Calculated properties

r²SCAN+rVV10 predicts that phenylphosphonic acid adsorbed on bare molybdenum(110) (simulation cell cross-section 1.12 nm²) has a minimum interatomic distance between C of the adsorbed molecule and Mo of the substrate surface of 2.18 Å, a minimum interatomic distance between O of the adsorbed molecule and Mo of the substrate surface of 2.19 Å, a minimum interatomic distance between P of the adsorbed molecule and Mo of the substrate surface of 3.09 Å, a relative lengthening of the adsorbate's most stretched C-C bond on adsorption of 6 % and a net Bader charge on the adsorbed molecule of -1.41 e.